Simulation summary

Ti5Ru6Sb (Immm), 99Ru Mössbauer spectrum by r2SCAN => average Mössbauer isomer shift (IS) referenced to ruthenium metal -0.17 mm/s
V5Ru6In (Immm, no. 71), 99Ru Mössbauer resonance by r2SCAN => average Mössbauer isomer shift (IS) referenced to ruthenium metal -0.08 mm/s
Ti4Ru3Pt (Pmmm), 99Ru Mössbauer spectrum by r2SCAN => average Mössbauer isomer shift (IS) referenced to ruthenium metal -0.01 mm/s
Pr5Ru19P12 (P-62m, no. 189), 99Ru Mössbauer resonance by r2SCAN => average Mössbauer isomer shift (IS) referenced to ruthenium metal -0.42 mm/s